r2SCAN predicts that an O atom (bonded to 2 Ga and 1 Zn; 3.79 Å from the defect) at an O vacancy (charge +2; the missing O was bonded to 2 Ga and 1 Zn; nearest metals Ga at 1.9 Å, Zn at 2.6 Å, Ga at 2.6 Å, Ga at 3.3 Å and Zn at 3.4 Å) in amorphous In-Ga-Zn oxide (In:Ga:Zn = 1:3:2) (remark: such values missed their lab check; a learned potential made the glass) has a C_Q (e²qQ/h) of ¹⁷O of 5.87 MHz and an EFG tensor asymmetry of 0.52.
HSE06 on r²SCAN geometries predicts that an O atom (bonded to 4 Zn; 3.19 Å from the defect) at an O vacancy with one H 3.5 Å away (charge -1; as H on metal; the missing O was bonded to 3 In and 1 Zn; the metals nearest to the vacant site are Zn at 1.5 Å, Zn at 1.7 Å, Zn at 1.8 Å, Zn at 2.4 Å and Zn at 3.2 Å) in amorphous InGaZnO$_4$ (remark: such values missed their lab check; a learned potential made the glass; metals trap two of the electrons, and in HSE06 such forms are almost never as stable as charge +1; includes a lasting rearrangement of the glass) has a C_Q (e²qQ/h) of ¹⁷O of 0.95 MHz.
r2SCAN predicts that a single interstitial Pt atom in a-Al$_2$O$_3$ (0 charge state, average over supercells) (remark: a learned potential made the glass) has a q$_{Bader}$(Pt) at the starting point of migration of -0.31 e, a N↑ − N↓ in the initial state of migration of 0.0 Bohr magnetons, a d$_{NN}$(Pt) in the initial state of migration of 2.06 Å and a deformation energy of the glass, initial site of the hop of 1.15 eV.
r2SCAN gives a Ga atom (bonded to 4 O; 3.51 Å from the defect) at an O vacancy (charge +2; the missing O was bonded to 2 In and 1 Ga; nearest metals Ga at 1.8 Å, In at 2.0 Å, In at 2.5 Å, In at 3.4 Å and Zn at 3.5 Å) in amorphous In-Ga-Zn oxide (In:Ga:Zn = 3:1:1) (remark: not checked against measurements; a learned potential made the glass; includes a lasting rearrangement of the glass; without the cell's charged background, about 0.2 eV higher per unit of positive charge; with the core hole its sign may differ) an initial-state contribution to the Ga 1s binding energy shift from the average over Ga atoms in the defect-free film of 0.21 eV and an initial-state Ga 1s core-level shift (CLS) from the same atom's binding energy in the pristine structure of 0.25 eV.
HSE06-D3(BJ) on r²SCAN+rVV10 geometries predicts that a SnSSe (Se-Sn-S from the bottom) on SnSe$_2$ bilayer with the top layer displaced halfway from the AbC AbC toward the AbC BcA stacking (stacking written from the bottom layer up, anion sites capitalized, lattice mismatch fully accommodated by strain) (remark: not checked against measurements) has a change in electrostatic potential from the bottom vacuum to the top vacuum of -315.3 mV.
r²SCAN-D4//ωB97X-D3(BJ) predicts that the bimolecular gas-phase exchange Co(CH$_2$CHCH$_2$)(CO)$_3$ + SiCl$_4$ → CoCl(CO)$_3$ + SiCl$_3$CH$_2$CHCH$_2$ (remark: not checked against measurements) has a TS enthalpy at 298 K vs. separated reactants (triplet path, step 1 of 2) of 194.1 kJ mol⁻¹.
HSE06 gives Pt on Ga's site in beta-Ga2O3 (C2/m) (charge 0, spin 1/2, on the Ga site with 6 O at a mean 2.00 Å, about C1 symmetry, nucleus: O with 2 Ga at 1.81 to 1.89 Å and 1 Pt at 2.23 Å, 2.23 Å from the atom with the most spin) a p-orbital spin population in the atom's PAW sphere of 0.134 electrons.
rev-vdW-DF2 predicts that solid Hf(C8H16NO)4 (C8H16NO has SMILES CC(C)N=C([O-])C(C)(C)C) (molecular crystal, space group Cc, 2 formula units per primitive cell, hypothetical packing copied from the Zr analogue) has a density ρ of 1.389 g/cm^3, a cell edge length parallel to the unique axis of 14.969 Å and a lowest Γ-point optical phonon wavenumber of 20 cm-1.
RPBE//r²SCAN+rVV10 gives the reaction O-Ti(OtBu)3* + H2O → O-Ti(OH)(OtBu)2* + tBuOH (co-reactant's ligand exchange; following O-H* + Ti(OtBu)4 → O-Ti(OtBu)3* + tBuOH; the grafted Ti is bonded to one O of the surface) on low-cristobalite SiO$_2$(101) carrying 4.9 single (Q³) SiOH groups per 100 Å² (1.63 nm² surface cell) (remark: not checked against measurements) an adsorption energy prior to reaction (negative values indicate binding) of -0.33 eV, a net energy change from isolated reactants to isolated products of -0.29 eV, a final-state energy with the by-product desorbed, referenced to the isolated reactants (best site found) of -0.28 eV, an E(adsorbed products before desorption) − E(separated reactants) of 0.41 eV and a desorption energy of the gaseous byproduct of -0.70 eV.
rev-vdW-DF2 predicts that the reaction Co(iPr-amd)2* → Co(CH3CH(CH3)NC(CH2)NCH(CH3)CH3)(iPr-amd)* + H* on Co/Si-terminated CoSi2(110) (iPr-amd: N,N'-diisopropylacetamidinate) (remark: the barrier may be far too high, as the path may not begin at the reactant's lowest pose) has a r(C···H) of the scissile bond in the transition structure of 1.48 Å, an imaginary frequency of the transition state (magnitude, rigid slab) of 858 cm-1, a Bader charge on the adsorbate in the transition state (net) of -0.73 e and a ΔZPE‡ (forward) of -0.12 eV.
r2SCAN gives a rhenium substitutional on gallium in ordered Ga$_{0.875}$Al$_{0.125}$As (F$\bar{4}$3m) (ordered alloy, Wyckoff position 4a, coordinated by 4 As at an average distance of 2.46 Å) a Bader charge of the Re atom in charge state +2 of 0.54 e, a Bader charge of the Re atom in charge state +1 of 0.48 e and a Bader charge of the Re atom in charge state 0 of 0.41 e.
r²SCAN+rVV10 predicts that the reaction N(surface) + 3/2 F2(g) → 3 F(surface) + 1/2 N2(g) on GaN(0001) carrying 0.75 F per outermost Ga atom, with 1.9 N/nm² each replaced by 3 F (surface unit cell of 1.05 nm²) (remark: not checked against measurements; the polar slab has an unscreened field) has a ΔE$_r$ averaged over coverage from 0 to this value of -10.48 eV.